When Ca3PSb [Pmm2] is calculated with PBE+D3(BJ), the calculated band gap E$_g$ is 0.32 eV.